SCAN predicts that delafossite-type NbCuN₂ has an enthalpy of formation of -0.57 eV per atom.
PBEsol gives AuPd₆CoSe₄S₄ (P4̄) an enthalpy of formation of -0.28 eV per atom.
r²SCAN gives Sr3WTe5 (Pm) an enthalpy of formation of -1.37 eV per atom.
r²SCAN predicts that ThMgN₂ (R3̄m) has an enthalpy of formation of -1.32 eV per atom.
r²SCAN gives Mo₃NbN₄ (P6₃mc) an enthalpy of formation of -0.67 eV per atom.
HSE06 predicts that Cs3TlSc2Te6 (C2/c) has an enthalpy of formation of -1.11 eV per atom.
r²SCAN predicts that Co₅Y₂LuCa₂C₅ (Pmmm) has an enthalpy of formation of -0.20 eV per atom.
r2SCAN+rVV10 predicts that SnZnSiO₅ (P2₁/c) has an enthalpy of formation of -2.26 eV per atom.
r2SCAN+rVV10 gives SnZnAg₂S₃ (Pm) an enthalpy of formation of -0.45 eV per atom.
r2SCAN+U predicts that InTiF4 (Pnma) has an enthalpy of formation of -3.07 eV per atom.
r2SCAN+rVV10 gives HfGaSbO₆ (P312) an enthalpy of formation of -2.50 eV per atom.
r2SCAN+rVV10 predicts that Pd₇Cu₂Rb₆S₁₂ (P2/m) has an enthalpy of formation of -0.80 eV per atom.